First-principles data

- InGaZnO4 (space group P2/m), Al on Ga's site next to a vacancy of Ga, Ga and Zn ordered in rows, charge -2, spin 1/2, about Cs symmetry, nucleus: In with 6 O at 2.15 to 2.23 Å, 4.4 Å from the atom with the most spin, mean of 2 alike: HSE06 hybrid DFT ¹¹⁵In nuclear quadrupole coupling constant 159 MHz, EFG asymmetry (V$_{xx}$ − V$_{yy}$)/V$_{zz}$ 0.73, spin-up minus spin-down electron count in the atom's Voronoi cell 0.000 electrons